We ran hybrid DFT (HSE06) on a vacancy of O next to interstitial H in Si2N2O [Cmc21] (charge -2, spin 1/2, about C1 symmetry, nucleus: N with 3 Si at 1.68 to 1.89 Å, 1.89 Å from the atom with the most spin) and found that its l = 1 component of the spin population in the atom's PAW sphere is 0.022 electrons.
When the gas-phase dissociative electron attachment e⁻ + In(OiPr)3 → In(OiPr)2⁻ + OiPr is calculated with r2SCAN-D4//ωB97X-D3(BJ) (remark: not checked against measurements), the thermochemical threshold at 0 K is 0.38 eV.
When In-P bond breaking by OH⁻(aq) in InP modeled as an InCl$_2$(H$_2$O)-PH$_2$ cluster (3 additional explicit water molecules, 1 M etchant, hydrolysis) is calculated with PBE0-D3(BJ)/SMD//B3LYP-D4 (remark: this method missed its lab check; the metal has fewer neighbors than in many solids, so may react far more easily than its film; the metal may hold too few waters; ωB97M-V's barriers on metals are below measured ones), the largest free energy barrier at 25 °C measured from the reactants or any preceding minimum is 95.3 kJ mol⁻¹ and the log10 of the reaction rate per bond in 1/s from the Eyring equation at 25 °C with 1 M etchant is -3.9.
When the point defect $\mathrm{Pb_{Ga}}$ in GaAs ([defect] = 1×10²⁰ cm⁻³, q = +1, ignoring scattering from mobile carriers) is calculated with HSE06 (partly with r2SCAN force constants) + T-matrix and Boltzmann transport (remark: the same calculation in r2SCAN missed its lab check on dopants that give free carriers; the defect's scattering is probably a little low; from a small supercell, whose images affect the defect strongly), the loss of lattice thermal conductivity (LTC) at 300 K is 45 % and the added lattice thermal resistivity Δ(1/κ$_L$) at 300 K is 18 m K/kW.
When the reaction Al* + 3 F* + 3 CH4(g) → Al(CH3)3(g) + 3 HF(g) at the added Al atom (originally bonded to 5 F) on α-AlF$_3$(01$\bar{1}$2) carrying one AlF$_3$ adspecies (1.92 nm² supercell) is calculated with HSE06-D3(BJ)//r2SCAN+rVV10 (remark: r2SCAN+rVV10 missed its lab check on which materials etch), the overall ΔE per removed atom is 8.77 eV.
When the Σ41 (540)[001] symmetric tilt grain boundary in CsCl-type RhAl is calculated with LAK + Landauer transport (remark: the same calculation in r2SCAN missed its lab check on pure metals' clean boundaries; a lower structure may exist), the RA is 1.66 fΩ m², the mean electron reflectivity is 40.1 % and the areal Landauer conductance is 0.2419 ×10¹⁵ S/m².
We ran r2SCAN+rVV10//rev-vdW-DF2 on PH$_2$_ads on iridium (111) (remark: the same calculation in rev-vdW-DF2 missed its lab check) and found that its ΔE$_f$ [PH$_3$(g)/H$_2$(g) reference] is -2.50 eV.
When the $\mathrm{V_{N}}$–$\mathrm{O_{N}}$ center in AlN (charge -1, spin 1/2, about Cs symmetry, nucleus: Al with 4 N at 1.86 to 1.90 Å, 5.2 Å from the atom with the most spin, mean of 2 alike) is calculated with DD-PBE0 on HSE06 geometries, the net spin within the atom's Voronoi cell is 0.009 electrons.
We ran DFT (r2SCAN) on Si [Fd$\bar{3}$m, no. 227] (constant hydrostatic P = 8 GPa, tension ∥ [100], other σ$_{ij}$ relaxed, σ and ε referenced to the state under P alone) (remark: past the first instability in r2SCAN) and found that its shortest interatomic distance d(Si–Si) at the highest stress for pairs that were neighbours before straining is 2.41 Å and its longest Si–Si bond length at peak stress (bonds as defined in the unstrained crystal) is 2.41 Å.
We ran harmonic transition-state theory on RPBE//rev-vdW-DF2 on the surface reaction HCOOH(ads) → COOH(ads) + H(ads) on Ru(0001) precovered with 1.9 ethylcyclopentadienyl groups per nm² (supercell area of 1.59 nm²) (remark: any barrier to entering the layer is left out) and found that its log10 of the reactive sticking coefficient at 300 °C, neglecting site blocking by the layer is -11.8.
We ran a collision-limit estimate on PBE0-D3(BJ) with Lindemann falloff on the gas-phase reaction RuOF → RuO + F (remark: not checked against measurements; a ground state's spin is unsure; spin-orbit coupling is treated only roughly; the products need a change of spin) and found that its log10(k$_{max}$ / s⁻¹) at 300 °C in 100 Pa N$_2$, with k$_{max}$ an upper bound on the rate constant is -29.4.
When an O atom (bonded to 3 In and 1 Zn; 2.93 Å from the defect) at interstitial H (charge +1; as a hydroxyl; nearest metals Zn at 2.4 Å, In at 2.7 Å, Ga at 2.8 Å, In at 2.8 Å and Zn at 3.0 Å) in non-crystalline In–Ga–Zn oxide with [In]:[Ga]:[Zn] = 5:1:3 is calculated with DFT (r2SCAN) (remark: such values missed their lab check; a learned potential made the glass), the C_Q(¹⁷O) is 2.69 MHz and the η$_Q$ is 0.68.
When the initial uptake of Si2H6 with no inhibitor on bare Si(100), with buckled dimers (p(2×2)) versus amorphous Si3N4 with 4.3 NH2 and 4.3 NH per nm² (precursor at 10 Pa) is calculated with transition-state theory on optB88-vdW//r2SCAN+rVV10 (no better than guessing on published processes) (remark: r2SCAN+rVV10 missed its lab check on sticking probabilities; first steps on ideal surfaces, not a film's selectivity; one patch of a glass that a learned potential made; the slab has a lower form; this approach missed its lab check on selectivity; uptake on Si3N4 may be too low), the rate of uptake on bare silicon normalised to that on Si$_3$N$_4$ (log10 of the ratio, 400 °C) is 7.6.
When the gas-phase reaction BiH2(OH) → BiH + H2O is calculated with transition-state theory on ωB97M(2)//PBE0-D3(BJ) (remark: not checked against measurements; the products need a change of spin), the log10[k∞(200 °C)/s⁻¹] is -4.2, the log10[k∞(300 °C)/s⁻¹] is -1.1 and the log10[k∞(400 °C)/s⁻¹] is 1.1.
When the aqueous oxidation of the Si-As bond of SiH2(OH)-AsH2 (a cluster model of arsenic-doped silicon) by H2O2 (3 more waters included explicitly, 1 mol dm⁻³ etchant, oxidation proceeds stepwise) is calculated with r2SCAN-D4/SMD//B3LYP-D4 (remark: this method missed its lab check; the change with temperature is unreliable), the log10 of the reaction rate per bond in 1/s from the Eyring equation at 80 °C with 1 M etchant is 3.0.
When N(ads) on bare InP(110), atomic adsorption (areal density of adsorbates: 0.68 nm⁻²) is calculated with RPBE-D3//r2SCAN+rVV10 (remark: the same calculation in r2SCAN+rVV10 missed its lab check; a bond of the surface opens), the E$_{slab}$+ads − E$_{slab}$ − E$_{ads}$,free is -3.31 eV and the energy of adsorption from half an isolated N$_2$ molecule is 1.75 eV.
We ran LAK ΔSCF on r2SCAN geometries on an O atom (neighbours Ga at 1.86 Å (which has 4 O), Ga at 1.87 Å (4 O), In at 2.18 Å (6 O)) in amorphous In-Ga-Zn oxide (In:Ga:Zn = 4:2:3) (defect-free, quenched sample 3) (remark: not checked against measurements; a learned potential made the glass) and found that its O 1s core-level shift (CLS) from the mean O binding energy in the pristine film is 0.26 eV.
We ran ωB97M-V//ωB97X-D3(BJ) on the gas-phase dissociation TiCpBr⁺ → TiBr⁺ + Cp (remark: not checked against measurements; unsure, as CCSD(T) disagrees) and found that its 0 K dissociation energy is 4.66 eV.
We ran r2SCAN+rVV10 on a C atom (in C2H3O2; bonded to 2 O and C) of reacted acetic acid (split into C2H3O2 (on Hf) and H (on O)) on HfO$_2$($\bar{1}$11) (monoclinic, hydroxylated, 2.3 terminal OH + 2.3 bridging OH + 2.3 H$_2$O per nm²) (adsorbed at an areal density of 0.76/nm²) (remark: other products may be lower) and found that its shortest C–O bond is 1.26 Å, its maximum C–O bond length is 1.27 Å, its r(C-C) is 1.50 Å and its height above the topmost non-hydrogen atom of the adsorbate-free surface is 1.1 Å.
When chd adsorbed on Si/Ti-terminated C54-TiSi2(131) (axes a < b < c) (chd: 1,3-cyclohexadiene) is calculated with rev-vdW-DF2, the minimum adsorbate–surface C–Ti distance is 2.27 Å, the minimum adsorbate–surface C–Si distance is 1.95 Å and the r$_{max}$(C–C), adsorbate-internal bonds is 1.54 Å.
We ran ωB97M-V/SMD//B3LYP-D4 on the aqueous oxidation of the Si-H bond of Si(SiH3)2F-H (a cluster model of silicon) by H2O2 with HF (1 mol dm⁻³ preassociated etchant, 3 further water molecules treated explicitly, oxidation in one elementary step) (remark: this method missed its lab check; the change with temperature is unreliable) and found that its largest free energy barrier at 80 °C measured from the reactants or any preceding minimum is 112.6 kJ mol⁻¹ and its common logarithm of the transition-state theory (TST) rate per bond per second with 1 molar pre-associated etchant at 80 °C is -3.8.
When a shorted PbZr$_{0.5}$Ti$_{0.5}$O$_3$ FeCAP (P4mm phase, (001) orientation) with NiO$_2$-terminated LaNiO$_3$(001) on both sides (17 cation planes thick, ending in PbO, ordered alloy, cubic perovskite LaNiO3 strained to fit the film, abrupt single-domain model, planes counted from the interface that the polarization points away from) is calculated with r2SCAN+rVV10 (remark: not checked against measurements; the electrode is strained by up to 5.1%), the avg. cation Bader charge, cation plane no. 13 is 1.40 e, the avg. cation Bader charge, cation plane no. 14 is 2.46 e, the avg. cation Bader charge, cation plane no. 15 is 1.40 e, the avg. cation Bader charge, cation plane no. 16 is 2.46 e and the avg. cation Bader charge, cation plane no. 17 is 1.38 e.
We ran optB88-vdW//r2SCAN+rVV10 on tricarbonyl(1,3-cyclohexadiene)ruthenium adsorbed on a full inhibitor layer of trimethoxy(propyl)silane (bound by Si(nPr)(OMe)3 + H* → SiC5H13O2* + CH4O; 2.8 per nm²) on a-SiO$_2$ with a surface OH coverage of 4.1 per nm² (surface cell area 1.45 nm²) (remark: not checked against measurements; one patch of a glass that a learned potential made; the slab has a lower form) and found that its adsorption energy for molecular (undissociated) adsorption, negative if favourable is -0.78 eV.
We ran r2SCAN+rVV10 on a neutral B atom on Si's site in H-covered (11$\bar{2}$0) surface of 4H-SiC (1.07 nm² supercell) (remark: this method missed its lab check; may include the trapping of the dopant's carrier) and found that its segregation energy from the fifth atomic layer to the top atomic layer (negative if favourable) is -0.74 eV, its segregation energy, E(atomic layer 3) − E(atomic layer 5) is 0.01 eV, its segregation energy from the fifth atomic layer to the fourth atomic layer (negative if favourable) is -0.01 eV and its segregation energy from the fifth atomic layer to the top atomic layer, with that site's H gone to the gas as ½ H2 (negative if favourable) is -2.05 eV.
We ran hybrid DFT (HSE06) on a silicon dangling bond with two silicon back bonds and one oxygen back bond near the interface of lanthanum-doped HfO$_2$ on SiO$_2$/Si(001) (0.5 Å beneath the top (001) surface of Si in contact with SiO$_2$, interface 1) (remark: one site in one model; this method failed its lab check) and found that its +1/0 trap level above the silicon valence band edge is 0.22 eV, its trap depth below the Si conduction band, +1/0 transition is 0.91 eV, its (+1/0) charge transition level above the VBM of amorphous SiO$_2$ is 4.14 eV, its CTL (+1/0) depth below the a-SiO$_2$ CBM is 3.33 eV, its (+1/0) charge transition level above the VBM of amorphous HfO$_2$ is 2.56 eV and its CTL (+1/0) depth below the a-HfO$_2$ CBM is 3.00 eV.
When GaN (P63mc) at a doping level of 1.2×10²¹ cm⁻³ (2.78% substitution of Ga by Mg) (neutral dopants in a periodic supercell, undoped r2SCAN lattice parameters, without SOC) is calculated with HSE06 on r2SCAN geometries (remark: not checked against measurements), the band velocity at E$_F$ normalised to the undoped value after correction for band folding by the dopant array is 0.99, the Bloch spectral weight of the unfolded band at the Fermi level E$_F$ is 83 %, the Mg-projected weight of the band at E$_F$ is 0.8 % and the band weight on replaced host atom (undoped, at FS) is 0.6 %.
When polar orthorhombic (space group No. 29, Pca2_1) Hf$_{0.5}$Zr$_{0.5}$O$_2$ containing Mo on 12.5% of cation sites and compensating cation-site vacancies on 6.25% of cation sites (unstressed, one Zr$_{14}$Hf$_{12}$Mo$_4$O$_{64}$ special quasi-random structure, single-domain, long axis labelled 1, positive 3 along the polarization relative to the fluorite parent phase) is calculated with DFT-LDA (remark: not checked against measurements; uncertain, as one strain is very soft; functionals disagree widely), the d33 is -9.2 pm/V.
When HCO* → CH* + O* on Mo(321) is calculated with RPBE//rev-vdW-DF2 (remark: not checked against measurements), the ΔE$_r$ (each adsorbed species calculated separately) is -1.45 eV.
We ran PBE0-D3(BJ) on the gas-phase reaction SiHMe3 → SiMe2 + CH4 and found that its ΔH_298K for the reaction is 229.5 kJ mol⁻¹ and its reaction entropy at 298 K and 1 bar is 157 J/(mol K).
We ran r2SCAN on r2SCAN+rVV10 geometries on a surface Mg atom (bonded to 5 O, and to Cl of the adsorbate; level with the adsorbate-free surface's top heavy atom) beside intact adsorbed SiMe3Cl on clean (100) surface of MgO (adsorbed at an areal density of 0.71/nm²) (remark: at best metastable, as a reacted form is lower) and found that its ground-state Bader charge of Mg is 1.68 e and its net Bader charge of the core-ionized magnesium atom, core-hole charge included is 2.27 e.
When a single gas-phase pair of neutral Ti atoms (lowest-lying state found, unrestricted orbitals) is calculated with scalar-relativistic r2SCAN (remark: spin-contaminated, so the true ground state's may differ), the difference between the numbers of majority- and minority-spin electrons at 1 Å is 0.00, the difference between the numbers of majority- and minority-spin electrons at 1.1 Å is 0.00, the difference between the numbers of majority- and minority-spin electrons at 1.2 Å is 0.00, the difference between the numbers of majority- and minority-spin electrons at 1.3 Å is 0.00, the difference between the numbers of majority- and minority-spin electrons at 1.4 Å is 0.00 and the difference between the numbers of majority- and minority-spin electrons at 1.5 Å is 0.00.
We ran RPBE//r2SCAN+rVV10 on initially clean Ag(100) after adsorption of 3.0 Cl atoms per nm² (1.33 nm² supercell) (remark: r2SCAN+rVV10 missed its lab check on level shifts) and found that its work function (WF) is 4.98 eV and its work-function difference, modified minus unmodified surface is 0.93 eV.